Computed values

formula; system; functional; remark; log10 of the surface reaction rate constant relative to the adsorbed state, k in s⁻¹, T = 250 °C
amorphous HfO2 with 6.7 OH per nm², carrying the product of Mo(cht)(CO)3 → Mo(cht)(CO)2* + CO; reaction Mo(cht)(CO)2* + H2 → MoH(CO)2(cht·H)*, 1.19 nm² cell, gas at 10 Pa; transition-state theory on ωB97M-V//r2SCAN+rVV10; "not checked against measurements; a barrierless path may exist; a lower path may exist; one patch of a glass that a learned potential made; the precursor's own reaction is doubtful; the reference surface relaxed to a lower form; the saddle may be that of another motion; the surface rearranged as it relaxed"; -3.3